Simulation summary

crystal; symmetry; case; functional; result
BaSi2; P6/mmm; Ni substituting for Si, 1 in 24; DFT-LDA; N(E) within ~0.4 eV of E_F 0.487 states/eV per atom
SnGaZr₄N₂; P-6m2; neutral interstitial zirconium, supercell of 32 atoms; HSE12s; N(E) within ~0.4 eV of E_F 0.395 states/eV per atom
Nb5In; P4/mmm; -; mBEEF; N(E) within ~0.4 eV of E_F 0.816 states/eV per atom
A15 Ti3Ir; Pm-3n; Au substituting for Ir, 1 in 8; N12; N(E) within ~0.4 eV of E_F 1.345 states/eV per atom
Sr3Ag2; R-3; Ba substituting for Sr (14-fold site), 11.1% Ba; optB88-vdW; N(E) within ~0.4 eV of E_F 0.752 states/eV per atom
Al₅S₈; F-43m; phosphorus atom occupying a sulfur lattice site (3-fold site), 1 of 32 replaced; HSE; N(E) within ~0.4 eV of E_F 0.184 states/eV per atom
ZnRh₃Sr₂; R-3m; neutral vacancy on the rhodium sublattice, supercell of 24 atoms; r²SCAN; N(E) within ~0.4 eV of E_F 0.725 states/eV per atom
MnCo3; R-3m; -; r2SCAN+SOC; "N(E) within ~0.4 eV of E_F 1.095 states/eV per atom; largest orbital moment magnitude on any atom 0.073 Bohr magnetons"
Co₃MoSi₅; I-4m2; -; HSE; N(E) within ~0.4 eV of E_F 0.216 states/eV per atom
Ti4AuC2As; P-6m2; Li substituting for Au, 1 in 4; HISS; N(E) within ~0.4 eV of E_F 0.451 states/eV per atom
Cu₂PdY₃; P4/mmm; -; HSE; N(E) within ~0.4 eV of E_F 0.583 states/eV per atom
NiAs-type AlP; P63/mmc; S substituting for P, 1 in 24; HSE; N(E) within ~0.4 eV of E_F 0.065 states/eV per atom